## Ni2AsSb (Cm, no. 8)
GGA-PBEsol results
D(E) averaged from about 0.4 eV below to about 0.4 eV above EF: 0.505 states/eV per atom

## ZrSn3S6Te2 (Cm, no. 8), +3.6% (001) biaxial strain
GGA-PBE results
D(E) averaged from about 0.4 eV below to about 0.4 eV above EF: 0.238 states/eV per atom
average in-plane normal stress (+ tensile, − compressive): 1.111 GPa

## WSnS4 (Pmma, no. 51)
r2SCAN+rVV10 results
remark: doubtful: it relaxed to a cell whose proportions differ from the given one's by over 8%
D(E) averaged from about 0.4 eV below to about 0.4 eV above EF: 0.289 states/eV per atom

## PbSiCSn (P3m1, no. 156)
GGA-PBE results
D(E) averaged from about 0.4 eV below to about 0.4 eV above EF: 0.339 states/eV per atom